## SiO2 on Si(001) (model 2), Si atom (bonded to 2 O at 1.61 to 1.62 Å and 2 Si at 2.42 to 2.45 Å; 0.6 Å from the defect's centre; 1.3 Å into the Si from the interface) at a regular Si-Si bond with added Cl (charge -1; 1.1 Å into the Si from the interface) in a stack
PBEsol ΔSCF on HSE06 geometries results
remark: atoms' shifts narrowly missed their lab check; one small model of the interface; the passivant doesn't stay bonded at the defect; the frozen core made Si's shifts 12% too large in test molecules
Si 2p binding energy minus its mean over interior atoms of the silicon without the defect: 1.18 eV
initial-state (IS) core-level shift ΔEIS of Si 2p, with the mean binding energy inside the defect-free silicon taken as zero: 0.52 eV
Si 2p XPS shift, screening part (ref. average peak position inside defect-free silicon): 0.66 eV

## SiO2 on 4H-SiC(1-100), Si atom (bonded to 1 O at 1.66 Å and 3 C at 1.78 to 1.94 Å; 1.8 Å from the defect's centre; 0.1 Å into the 4H-SiC from the interface) at a C dangling bond (backed by three Si) (charge -1; 0.2 Å into the 4H-SiC from the interface) in a stack
HSE06 ΔSCF results
remark: atoms' shifts narrowly missed their lab check; one small model of the interface; the frozen core made Si's shifts 12% too large in test molecules
Si 2p chemical shift relative to the same atom in the absence of the defect: -1.16 eV

## diamond cubic Si [Fd-3m], interstitial Li next to interstitial O, charge +1, atom: Si with 1 O at 1.65 Å, 3 Si at 2.32 to 2.36 Å and 1 Li at 2.55 Å, 1.7 Å from the defect
r²SCAN ΔSCF results
remark: such values missed their lab check; one k-point can split like atoms by about 0.3 eV; the frozen core may make Si's shifts 10 to 20% too large
Si 2p core-level binding energy shift from the defect-free crystal: 1.12 eV
Si 2p initial-state CLS vs. defect-free bulk: 0.85 eV
core-hole screening component of the silicon 2p XPS chemical shift vs. the defect-free crystal: 0.27 eV